Computed values

compound  symmetry  case  theory  remark  result
Fe2CoNiGe8  Immm  -1.6% biaxial strain in the (010) plane  r²SCAN  -  magnetic moment per atom 0.12 μB per atom
BiMgRbCl6  P312, #149  at p = 3 GPa  LAK  -  strong optical absorption onset E_onset at 10 μm⁻¹ 4.798 eV; reflectance (589 nm) 9.583 %; index of refraction n for 589 nm light 1.897; imaginary refractive index (589 nm) 0.000; index of refraction n for 193 nm light 1.990; imaginary refractive index (193 nm) 1.330
MnCrIr2  P2/m  -  r²SCAN  -  mean density of states in a window of roughly ±0.2 eV centred on EF 0.760 states/eV per atom
Ba3Sr2CaPd3Ag3  C2  -  PBEsol  -  mean density of states in a window of roughly ±0.4 eV centred on EF 0.510 states/eV per atom
Ti6Sb2O  C2/m, #12  -  PBEsol  -  wavenumber of the lowest-lying optical phonon at the Brillouin zone centre (negative if imaginary) 64.22 1/cm
Hf3Cu  P4/mmm  -  HSE06  -  formation enthalpy -0.04 eV per atom
chromium(III) oxide chloride  -  two-dimensional crystal  LAK  -  IP 6.75 eV
CdK4As2  R-3m, #166  -  HSE06  -  calculated smallest direct gap 1.292 eV; hole conductivity effective mass (directional harmonic mean) 1.776 mₑ; G_VRH 7.82 GPa; Hill Young's modulus EH 20.09 GPa; stiffness matrix element C11 28.18 GPa; stiffness matrix element C12 8.94 GPa
Sc6Se5  C2/m, #12  -  GAM  -  formation enthalpy -0.89 eV per atom
Zn4Mg3STe6  R3m, #160  -  PBEsol+D3(BJ)  -  calculated energy band gap 1.48 eV
PtFe2Mo  I-4m2, #119  -  EAM (force field)  without LO-TO splitting  highest phonon wavenumber at q = 0 (without LO–TO splitting) 230 1/cm
BeCdHgTe3  Cm  -  HSE06  -  calculated smallest direct gap 1.523 eV; G_VRH 20.72 GPa; Hill Young's modulus EH 53.94 GPa; Poisson's ratio (Voigt–Reuss–Hill average) 0.302; speed of sound (longitudinal, polycrystalline) 3.372 km s⁻¹; vt (polycrystal) 1.796 km s⁻¹
AlGaHgSe3Te  P1, #1  -  MS0  -  V/N 27.9 Å³/atom
YFe2O6  P-31m  -  HSEsol  -  calculated energy band gap 0.00 eV
CBr3F3Ge  C2/m, #12  -  r²SCAN+D3(BJ)  -  calculated energy band gap 3.87 eV
Mg5SnS4Te2  P3m1  -  TASK  -  calculated smallest direct gap 2.437 eV